With r²SCAN+DMFT at 600 K, paramagnetic, we obtain for titanium(III) oxide in C2/c (double counting: following, bands: r2scan, kelvin: 600) a DMFT band gap in the paramagnetic phase of 0.0 eV and a largest single-axis instantaneous local moment from dynamical mean-field theory of 1.32 Bohr magnetons. When Ti2O3 (α, R-3c) is measured, the band gap is 0.1 eV (approximate value).

With PBEsol+DMFT at 600 K, paramagnetic, we obtain for MgFeSb4O12 in Cmmm (double counting: following, bands: pbesol, kelvin: 600) a DMFT band gap in the paramagnetic phase of 0.5 eV, a max. long-lived local moment m_z (DMFT, PM phase) of 3.84 Bohr magnetons and a largest single-axis instantaneous local moment from dynamical mean-field theory of 3.87 Bohr magnetons.